DFT results

formula & case & method & result \\
\hline
the reactant complex of the gas-phase reaction Ru(C2H5)Cp(CO) + B(OH)(OSiH3)2 → RuH(OB(OSiH3)2)(C2H5)Cp(CO) & singlet; second reactant: a molecular model of boron's hydroxyl; surface modeled: silica & ωB97X-D3(BJ) & entropy at 298 K and 1 bar relative to the separated reactants -173.5 J/(mol K); total Hirshfeld charge on the first reactant's atoms 0.10 e \\
reactant complex of the gas-phase reaction Hf(N(CH3)2)3Cp + C6H5OH → Hf(OC6H5)(N(CH3)2)3 + CpH & singlet; second reactant: a molecular model of a phenolic hydroxyl; surface modeled: an oxidised carbon mask, or a resist & ωB97X-D3(BJ) & entropy at 298 K and 1 bar relative to the separated reactants -187.2 J/(mol K); total Hirshfeld charge on the first reactant's atoms 0.08 e \\
reactant complex for gas-phase oxidative addition of CH3OH to PtCl2(CO)2 to give PtH(CH3O)Cl2(CO)2 & singlet & ωB97X-D3(BJ) & entropy at 298 K and 1 bar relative to the separated reactants -132.9 J/(mol K); total Hirshfeld charge on the first reactant's atoms 0.02 e \\
the reactant complex of the gas-phase ligand exchange Mo(CH2CHCH2)Cp(CO)2 + AlH3 → MoH(CH2CHCH2)(CO)2 + AlH2Cp & singlet & ωB97X-D3(BJ) & entropy at 298 K and 1 bar relative to the separated reactants -132.9 J/(mol K); O-Al distance (additional bond between the two reactants) 2.03 Å; O-Al Mayer bond order (additional bond between the two reactants) 0.40; total Hirshfeld charge on the first reactant's atoms 0.28 e \\